| Compound | Case | Method | Remark | Total energy minus the combined energy of 0.875 SrTiO3 and 0.125 SrHfO3, each in the perovskite structure [meV per formula unit] |
|---|---|---|---|---|
| SrTiO3 (perovskite, 8 f.u. cell, 1 Hf in place of Ti) | at equilibrium lattice parameters | DFT (LDA) | not checked against measurements | 41.5 |